Computed values

[DFT (r2SCAN)] Sr2La2Cu3O10 in #139: K_0 = 158 GPa
[DFT (r2SCAN)] Fe3Pd13 in Amm2: K_0 = 182 GPa